Computed values

1. copper dialuminide (#140), random distribution of Sn on the Al sublattice, c = 11.9/100 per lattice site, or 18% relative to Al sites only: r2SCAN on PBEsol geometries rough share of the projected density of states at the Fermi level (on Cu) 46 %, rough share of the projected density of states at the Fermi level (on Al) 32 %, rough share of the projected density of states at the Fermi level (on Sn) 22 %
2. a-In–Ga–Zn–O with cation ratio In:Ga:Zn = 3:2:1, O atom (bonded to 3 In and 1 Zn; 3.53 Å from the defect) at an O vacancy holding one H (charge +1; as H on metal; the missing O was bonded to 1 Ga and 3 Zn; nearest metals Ga at 1.8 Å, Zn at 2.1 Å, Zn at 2.4 Å, Zn at 2.5 Å and In at 3.2 Å): HSE06 on r2SCAN geometries (remark: such values missed their lab check; a learned potential made the glass) quadrupole coupling C_Q of ¹⁷O 2.14 MHz
3. pristine Ru(0001), band of the skeletal bend at CH bonded to two C and Ru (mixed with the bend of CH bonded to two C and Ru; skeletal bend at Ru bonded to two C and 9 Ru; the higher in wavenumber of 2 such; one mode per cell) at the reacting site before the step C5H5* + H* → CpH (earlier: CpH dissociates at a bond to H), A_cell = 1.0 nm²: r2SCAN+rVV10 (remark: not checked against measurements) infrared intensity (per cell, field normal to the surface) 0.1 km/mol
4. clean platinum (111) surface, ordered monolayer of the carboxylic acid C9H18O2 (R-COOH → RCOO* + ½ H2, R = octyl), Γ = 3.75 molecules nm⁻², 1/cell: r2SCAN+rVV10 on rev-vdW-DF2 geometries (remark: not checked against measurements) reaction energy per molecule (from the uncoated surface and the gas, negative if favourable) -0.95 eV, work function of the uncoated surface 5.85 eV